When a surface W atom (bonded to 10 W, and to F of the adsorbate; level with the adsorbate-free surface's top heavy atom; one of 4 alike) beside reacted NF3 (split into N (on W) and 3 × F (on W)) on uncovered (110) face of tungsten (coverage 0.88 per nm²) is calculated with r2SCAN ΔSCF on r2SCAN+rVV10 geometries (remark: its lab check passed, but had no case like this; other products may be lower), the binding energy E$_{b}$ of the tungsten 4f7/2 level with respect to the Fermi energy after calibration to one experimental line is 31.39 eV, the XPS chemical shift of W 4f7/2 from the substrate component is 0.00 eV, the initial-state contribution to the W 4f7/2 core-level shift relative to the substrate peak is 0.13 eV and the final-state contribution to the W 4f7/2 core-level shift relative to the substrate peak is -0.13 eV.